Calculations on Si-terminated tetragonal MoSi2(112) with 7.3 H per nm² preadsorbed plus a further adsorbed H atom (in-plane cell area 1.65 nm²) with rev-vdW-DF2 yield a minimum bond length from adsorbed-species hydrogen to surface molybdenum of 1.75 Å.